orthorhombic CaPoO3 in Pnma was studied in DFT (r2SCAN), where its density equals 6.54 g/cm³, its energy above competing phases equals -27 meV/atom and its cohesive energy equals 4.57 eV/atom.

the monoclinic IrTa7Nb7ReO40 (010) surface in Cm was studied in DFT (r2SCAN), where its surface energy equals 1.16 J/m2.

Within DFT (r2SCAN), trigonal MgTi2CN2 in P-3m1 is found to have a formation energy of -1.34 eV/atom.

Fe3Ni6H8 in C2/m was studied in DFT (r2SCAN), where its bulk modulus equals 79 GPa.

triclinic Pr8V4O15(AsO4)4Se in P1 was studied in DFT (r2SCAN), where its volume equals 15.0 Å³/atom.

Within r²SCAN+D4, orthorhombic titanium telluride (TiTe5) in Cmcm is found to have a density of 5.87 g/cm³, an energy above competing phases of 4 meV/atom and a states at Fermi level of 0.10 per eV per atom.

Within DFT (r2SCAN), the (110) facet of triclinic titanium nitride (Ti4N5) in P-1 is found to have a surface energy of 1.23 J/m2.

Within DFT (r2SCAN), trigonal PdTi8As4Te8 in P3m1 is found to have a bulk modulus of 53 GPa.

trigonal calcium tin sulfide (Ca5SnS6) in P-3m1 was studied in HSE06+D3, where its computed band gap equals 2.21 eV.

Sc2ZrWRu4 in R-3m was studied in DFT (LDA), where its net magnetic moment equals 0.00 μB/atom.

Within DFT (r2SCAN), Lu4Zr2Nb4GeC8 in P2/m is found to have a volume of 14.5 Å³/atom.

Within r²SCAN+rVV10, monoclinic Cd4(SH)S3Cl in P21/m is found to have a computed band gap of 1.94 eV.

Within DFT (r2SCAN), orthorhombic intermetallic Ta3Co2PtAu in Cmmm is found to have a largest atomic moment of 1.73 μB, a magnetisation of 0.00 T, a size of the spin polarisation at Fermi level of 0.00 % and a lead of parallel spins over the best other order of -8 meV per magnetic atom.

rhombohedral cesium rubidium magnesium bromide (CsRb3MgBr6) in R-3c was studied in r²SCAN+rVV10, where its shear modulus equals 8 GPa and its Young's modulus equals 21 GPa.

orthorhombic NiSbO4 in Cmmm was studied in DFT (r2SCAN), where its bulk modulus equals 200 GPa.

Within DFT (r2SCAN), the orthorhombic intermetallic HfTa3Ni2 (021) surface in Fmm2 (spin-paired calculation) is found to have a surface energy of 2.74 J/m2.